Calculated properties

We ran optPBE-vdW on BaPt2Si in Pmmn and found that its formation energy from the elements is -0.8 eV per atom. We ran r2SCAN on Ba5As3 in P6_3/mcm (ε_biax = +4.5% in the (0001) plane) (remark: doubtful) and found that its energy difference ΔE with respect to the unstrained lattice is 31.99 meV/atom.